Calculated properties

| formula | space group | system | functional | remark | result |
|---|---|---|---|---|---|
| Hg2Zn3Se3Te2 | Cm | (010) surface, 4.2 Å film | N12-SX | - | electron affinity χ 3.17 eV |
| In2GaAs2Sb | Pm | Hf substituting for In (site 1 of 4), 12.5% Hf | r²SCAN | - | calculated largest spacing between adjacent energy levels near the Fermi level 0.272 eV; calculated gap between the highest occupied and lowest unoccupied levels 0.000 eV |
| ordered In0.75Al0.25N | Amm2, No. 38 | neutral point defect V_In (site 2 of 2), supercell size: 32 atoms | DD-RSH-CAM | - | calculated largest spacing between adjacent energy levels near the Fermi level 1.010 eV; calculated gap between the highest occupied and lowest unoccupied levels 1.010 eV; total spin magnetic moment of the cell 3 Bohr magnetons; maximum site-projected spin moment 0.716 Bohr magnetons |
| copper(III) fluoride | R-3c, No. 167 | point defect Au_Cu, substituted fraction x = 1/8 | WC | - | calculated gap between the highest occupied and lowest unoccupied levels 0.000 eV |
| LaGaSbBi | C2221, No. 20 | - | HSE06 | doubtful: it includes the strain energy of another functional's geometry | formation energy -0.77 eV per atom |
| Sc2Ni3Sn2 | R3m, No. 160 | neutral point defect V_Sc (13-fold site), 28-atom supercell, elemental reference states | PBEsol | - | defect formation energy 3.38 eV |
| LaNiAs2 | P4/nmm, No. 129 | (100) surface plane, 7.9 Å thin film | PBEsol | - | electronic DOS in a window of about ±0.2 eV centered on the Fermi energy 0.803 states/eV per atom |
| TiW3 | R-3m | (0001) surface, 5.5 Å film | r2SCAN+rVV10+SOC | - | WF 4.04 eV |
| chromium gallium carbide MAX phase | P63/mmc, No. 194 | point defect Zr_Ga, substituted fraction x = 1/8 | r²SCAN | - | substitution energy -0.25 eV |
| ZrTa2AlC4 | P1, No. 1 | - | LDA | doubtful: it includes the strain energy of another functional's geometry | formation energy -0.51 eV per atom |
| MnAsSe2S2 | P-1, No. 2 | - | mBEEF | doubtful: it includes the strain energy of another functional's geometry | formation energy -0.28 eV per atom |
| ordered Ga0.75Al0.25Se | P3m1, No. 156 | point defect As_Se (site 5 of 8), substituted fraction x = 1/24 | r2SCAN0 | doubtful | total spin magnetic moment of the cell 0.500 Bohr magnetons; maximum site-projected spin moment 0.152 Bohr magnetons |